When a freestanding (110)-oriented tetragonal HfO<sub>2</sub> (P42/nmc) thin film with a thickness of 6 cation layers (2 adsorbed NH<sub>3</sub> per face per 26 Å² surface unit cell, indices based on a 3.6 × 3.6 × 5.2 Å unit cell) is calculated with r2SCAN+rVV10 (remark: not checked against measurements; the film left that phase as it relaxed, and what it became depends on the search; the phase may yet survive in DFT), the mean cation Bader charge Q<sub>B</sub> in cation layer 1 from the surface, averaged over the upper and lower faces is 2.62 e, the mean cation Bader charge Q<sub>B</sub> in cation layer 2 from the surface, averaged over the upper and lower faces is 2.65 e and the mean cation Bader charge Q<sub>B</sub> in cation layer 3 from the surface, averaged over the upper and lower faces is 2.65 e.
We ran r2SCAN meta-GGA on a Cu atom occupying a Ga lattice site in β-Ga<sub>2</sub>O<sub>3</sub> (C2/m, monoclinic) (lowest-energy configuration for each charge state) (remark: the supercell may bias an open shell's anisotropy; not checked against measurements) and found that its minimum eigenvalue of the elastic dipole tensor P(q = +1), electron chemical potential at the VBM (positive for a defect that expands the host) is -1.5 eV, its intermediate principal value of the elastic dipole tensor (positive = expansive) for charge state +1, Fermi level at the VBM is -0.6 eV and its elastic dipole tensor, max. principal value (q = +1, E<sub>F</sub> at VBM, > 0 for expansion) is 0.3 eV.
When an O atom (neighbours Ga at 1.87 Å (which has 4 O), Zn at 1.95 Å (3 O), Zn at 2.05 Å (4 O), In at 2.38 Å (6 O); 3.64 Å from the defect) at an O vacancy holding one H (charge -1; as H on metal; the missing O was bonded to 1 Ga and 2 Zn; nearest metals Ga at 1.8 Å, Zn at 2.1 Å, Zn at 2.6 Å, In at 2.9 Å and Ga at 3.1 Å) in amorphous InGaZnO4 of low density (5.53 g/cm³) is calculated with LAK on r2SCAN geometries (remark: such values missed their lab check; a learned potential made the glass; the structure isn't a minimum in HSE06; it may ionize in a larger cell; metals trap two of the electrons, and in HSE06 such forms are almost never as stable as charge +1; includes a lasting rearrangement of the glass; the sign means little, as η is near 1), the ¹⁷O quadrupole coupling constant (C_Q) is -1.63 MHz and the η<sub>Q</sub> is 0.83.
When a C atom (bonded to 2 H and C, and to Ti of the surface; one of 2 alike) of intact adsorbed C2H4 on clean TiN(100) surface (surface concentration Γ = 0.86 nm⁻²) is calculated with PBEsol ΔSCF on r2SCAN+rVV10 geometries (remark: not checked against measurements), the chemical shift of the carbon 1s binding energy relative to C with 2 H and one C as neighbours in C<sub>2</sub>H<sub>4</sub> vapour after adding the work function of the surface without adsorbate is -3.37 eV.
When an orthorhombic NiSi(102) slab (Pnma, orthorhombic) (outer planes as cut: Si/Si/Ni/Si at depths of 0.0/0.1/0.3/0.4 Å, axes: 5.2 × 3.4 × 5.6 Å) is calculated with optB88-vdW//rev-vdW-DF2 (remark: not checked against measurements), the work function φ is 4.9 eV. Measurements on NiSi (Pnma) find a work function of 4.82 eV.
When the gas-phase dissociation Mn(EtCp)2⁺ → Mn(EtCp)⁺ + EtCp is calculated with ωB97M-V//ωB97X-D3(BJ) (remark: not checked against measurements; far from the other functionals), the dissociation energy at 0 K is 3.54 eV.
When interstitial Zn in cubic C (Fd-3m, cubic) (-1 charge state with 1 unpaired e⁻) is calculated with DFT (PBEsol) (remark: from a small supercell, whose images affect the defect strongly), the on-site IFC of Zn (softest axis) is 31.9 eV/Å², the Zn self-force constant in the principal direction of intermediate stiffness is 37.1 eV/Å² and the Zn self-force constant along the stiffest principal axis is 51.2 eV/Å².
We ran r2SCAN meta-GGA on wurtzite-structure Ga<sub>0.75</sub>Sc<sub>0.25</sub>N with 2.08% of its cation sites occupied by Y (fully relaxed, single Ga<sub>35</sub>Sc<sub>12</sub>YN<sub>48</sub> SQS) (remark: not checked against measurements) and found that its thickness coupling coefficient kt² is 7.2 %.
When the reactant complex of the gas-phase ligand exchange Si(CH3)3(N(CH3)2) + AlCl3 → SiCl(CH3)2(N(CH3)2) + Al(CH3)Cl2 (spin singlet) is calculated with ωB97X-D3(BJ), the interatomic distance R(Si-C) for the bond cleaved during the reaction is 1.85 angstrom, the Si-C MBO (bond broken on reaction) is 1.22, the interatomic distance R(Al-Cl) for the bond cleaved during the reaction is 2.12 angstrom, the Al-Cl MBO (bond broken on reaction) is 1.10, the separation of the silicon and chlorine atoms between which the reaction forms a bond is 3.66 angstrom and the Si-Cl Mayer bond order (bond formed by the reaction) is 0.03.
We ran r2SCAN meta-GGA on nitrogen at the coincidence-lattice interface between the (111) face of Ir and the (001) face of TiN (1 solute per 1.02 nm², 16:11 surface unit cell match, twist angle 4.3°, TiN strain 3.6% and 0.3%) (remark: not checked against measurements; an idealized interface, with no sites tried inside the TiN) and found that its E<sub>FS</sub>^seg, bulk Ir interstitial site to TiN fracture surface (negative if bound) is -1.95 eV.
We ran rev-vdW-DF2//r2SCAN+rVV10 on the reaction Ru(tmm)(CO)3 → Ru(tmm)(CO)2* + CO (Ru(tmm)(CO)3 = tricarbonyl(trimethylenemethane)ruthenium) at a full inhibitor layer of acetylacetone (enol) (bound by Hacac + OH* → C5H7O2* + H2O; 2.8 per nm²), less one molecule per cell, on wurtzite CoO(0001) with 5.7 bridging OH per nm² (a model of native cobalt oxide) (A = 1.40 nm² per cell) (remark: not checked against measurements; this method nearly closes the oxide's gap) and found that its energy of the adsorbed products relative to the separated reactants is 0.54 eV and its ΔE<sub>rxn</sub> (separated reactants → separated products) is 0.87 eV.
When the carbon-depositing step CC(O)O* → CO<sub>2</sub>* + C* on the (0001) face of ruthenium is calculated with RPBE//rev-vdW-DF2 (remark: not checked against measurements), the reaction energy at infinite separation of the adsorbed species is -0.05 eV.